## (001) orthorhombic GaPd<sub>2</sub> surface (Pnma), 11.7 Å film
PBEsol results
average nearest-neighbor distance: 2.521 angstrom
film thickness (nucleus to nucleus): 10.37 angstrom
min. internuclear distance: 2.435 angstrom

## Ga2NAs (R3m), (11-20) surface, 3.6 Å film
PBE results
average nearest-neighbor distance: 2.012 angstrom
film thickness (nucleus to nucleus): 2.868 angstrom
min. internuclear distance: 1.872 angstrom

## (110) cubic NiPtSi surface (F-43m), 9.7 Å film
PBEsol results
average nearest-neighbor distance: 2.342 angstrom
film thickness (nucleus to nucleus): 7.861 angstrom
min. internuclear distance: 2.300 angstrom

## Sn3GeS4Se4, sheet
PBE results
average nearest-neighbor distance: 2.576 angstrom
out-of-plane distance between the outermost atoms: 3.095 angstrom
lattice parameter along the a axis: 7.455 angstrom
mean Sn–neighbor distance (6 nearest neighbors): 2.662 angstrom
mean Ge–neighbor distance (6 nearest neighbors): 2.549 angstrom

## (101) tetragonal AuTl<sub>2</sub> surface (I4/mcm), 11.4 Å film
PBE results
average nearest-neighbor distance: 2.970 angstrom
film thickness (nucleus to nucleus): 10.09 angstrom
min. internuclear distance: 2.863 angstrom

## ordered In<sub>0.5</sub>Ga<sub>0.5</sub>Te<sub>0.5</sub>Se<sub>0.5</sub>, 2D sheet
PBEsol results
average nearest-neighbor distance: 2.601 angstrom
out-of-plane distance between the outermost atoms: 5.441 angstrom
lattice parameter along the a axis: 4.020 angstrom
b-axis length: 6.926 angstrom
mean Se–neighbor distance (3 nearest neighbors): 2.573 angstrom
mean Te–neighbor distance (3 nearest neighbors): 2.736 angstrom

## gallium arsenide (GaAs), (110)-cut slab, about 8 Å thick, with N for the outermost As
PBEsol results
average nearest-neighbor distance: 2.095 angstrom
out-of-plane distance between the outermost atoms: 4.773 angstrom
nearest-neighbor distance between a substituted site and the rest of the film: 1.902 angstrom

## (001) S-Al<sub>2</sub>CuMg surface, 3.5 Å film
PBEsol results
average nearest-neighbor distance: 2.521 angstrom
film thickness (nucleus to nucleus): 2.612 angstrom
min. internuclear distance: 2.483 angstrom

## SrCaSTe (R3m), (11-20) surface, 8.8 Å film
PBE results
average nearest-neighbor distance: 2.860 angstrom
film thickness (nucleus to nucleus): 7.249 angstrom
min. internuclear distance: 2.737 angstrom

## (11-20) ferroelectric lithium tantalate surface (R3c), 10.4 Å film
PBE results
average nearest-neighbor distance: 1.906 angstrom
film thickness (nucleus to nucleus): 9.836 angstrom
min. internuclear distance: 1.804 angstrom

## (110) tetragonal AuPt surface (P4/mmm), 10.1 Å film
PBE results
average nearest-neighbor distance: 2.822 angstrom
film thickness (nucleus to nucleus): 8.218 angstrom
min. internuclear distance: 2.781 angstrom

## CdGeSrTe<sub>4</sub>, (100)-cut slab, about 13 Å thick (on the ordered crystal's own axes), with S for the outermost Te
PBE results
average nearest-neighbor distance: 2.653 angstrom
out-of-plane distance between the outermost atoms: 10.67 angstrom
nearest-neighbor distance between a substituted site and the rest of the film: 2.249 angstrom